Calculated properties

optB88-vdW gives ScRhPt2 in #12 a density of states within about 0.4 eV of the Fermi level of 0.793 states/eV per atom.

DFT-r2SCAN predicts that Ti2VPd9 in P4/mmm has a density of states within about 0.4 eV of the Fermi level of 0.426 states/eV per atom, a spin polarisation near the Fermi level of 42.57 % and a largest spin moment on one atom of 1.910 μB.

DFT-r2SCAN predicts that a neutral Co vacancy (site 2 of 3) in Ru2RhCo3Al6 in Pm (36-atom cell) has a density of states within about 0.4 eV of the Fermi level of 0.349 states/eV per atom.

DFT-PBEsol gives Y3Pd12Bi in P4/mmm a density of states within about 0.4 eV of the Fermi level of 0.461 states/eV per atom.

DFT-r2SCAN gives Ca2SrFeO6 in #87 (remark: doubtful) a density of states within about 0.4 eV of the Fermi level of 0.141 states/eV per atom and a spin polarisation near the Fermi level of -98.73 %.

DFT-r2SCAN gives Ni3Si4 in #166 a density of states within about 0.4 eV of the Fermi level of 0.299 states/eV per atom.

DFT-r2SCAN predicts that Ca substituting for Yb (9-fold site) in Yb5Ag3 in Fmmm (1 in 20) has a density of states within about 0.4 eV of the Fermi level of 0.562 states/eV per atom.

OFR2 gives Ge_Al (next to 1 N) in In3Al2N4As in #8 (site fraction 1/6) a density of states within about 0.4 eV of the Fermi level of 0.069 states/eV per atom.

DFT-PBEsol predicts that Ta substituting for Zr in Zr2Pd9Zn in P4/mmm (1 in 4) has a density of states within about 0.4 eV of the Fermi level of 0.453 states/eV per atom.

HSEsol gives WGeSi in #42 a density of states within about 0.4 eV of the Fermi level of 0.102 states/eV per atom.

DFT-PBEsol gives neutral V_Ba in Ba2AuTe2F2 in #115 (28-atom simulation cell) a density of states within about 0.4 eV of the Fermi level of 0.487 states/eV per atom.

DFT (LDA) predicts that Al_Nb (site 1 of 2) in NbSe2 in #194 (site fraction 1/12) has a density of states within about 0.4 eV of the Fermi level of 0.609 states/eV per atom.

DFT-HSE06 predicts that Sn substituting for W in D019 WIr3 in P63/mmc (1 in 6) has a density of states within about 0.4 eV of the Fermi level of 0.367 states/eV per atom.

BEEF-vdW gives Pt substituting for Ir in TiIrCoAl in F-43m (1 in 8) a density of states within about 0.4 eV of the Fermi level of 0.479 states/eV per atom, a net spin moment of the cell of 8.994 μB and a largest spin moment on one atom of 1.067 μB.

HSE12s predicts that Hg_Zn in Zr4Zn2In5 in #10 (16.7% Hg doping) has a density of states within about 0.4 eV of the Fermi level of 0.354 states/eV per atom.

WC predicts that neutral Al_Ti in Ti2Al5 in #139 (35-atom simulation cell) has a density of states within about 0.4 eV of the Fermi level of 0.654 states/eV per atom.